Compound & System & Method & Remark & Result \\
\hline
bare TiN(100) slab & Mo(CO)6 adsorbed on a full inhibitor layer of pyrrole (bound by pyrrole → C4H4N* + ½ H2; 3.9 per nm²), 1.78 nm² cell & transition-state theory on r²SCAN+rVV10 & not checked against measurements; the inhibitors move aside, over an unknown barrier; with estimated vibrations & activation energy of non-dissociative desorption at 250 °C (Arrhenius) 0.67 eV; lg(A/s⁻¹) for desorption of the undissociated molecule, T = 250 °C 18.9; lg(k_des/s⁻¹), molecular desorption, T = 150 °C 10.9; lg(k_des/s⁻¹), molecular desorption, T = 250 °C 12.4 \\
a-HfO₂:OH (6.7 per nm²) with O-Ru(dmpd)* from the O-H* + Ru(dmpd)2 → O-Ru(dmpd)* + Hdmpd step & reaction Ru(dmpd)* + H2 → RuH(dmpd)* + H* (with that H on an atom that held the fragment), 1.19 nm² cell & r²SCAN+rVV10 & not checked against measurements; one patch of a glass that a learned potential made; the precursor's own reaction is doubtful; the product is barely a minimum & reaction energy to the adsorbed products, relative to the separated reactants 0.51 eV \\